First-principles data

r2SCAN on HSE06 geometries gives Au on a lattice site next to a Fe interstitial (Au_Si–Fe_i) in silicon-I (charge 0, spin 3/2, about Cs symmetry, nucleus: Si with 4 Si at 2.34 to 2.35 Å, 4.74 Å from the atom with the most spin, mean of 2 alike) (remark: the isotropic part lacks core polarization) an isotropic ²⁹Si hyperfine coupling a of -7.60 MHz and an axial ²⁹Si hyperfine coupling b (A∥ = a + 2b) of -1.34 MHz.
DFT-HSE06 gives Be on the Si site (Be_Si) in 3C-silicon carbide (3C polytype, charge -1, spin 1/2, about C3v symmetry, nucleus: Si with 4 C at 1.88 to 1.89 Å, 4.64 Å from the atom with the most spin, mean of 3 alike) (remark: the isotropic part lacks core polarization) an isotropic ²⁹Si hyperfine coupling a of -2.17 MHz and an axial ²⁹Si hyperfine coupling b (A∥ = a + 2b) of -1.05 MHz.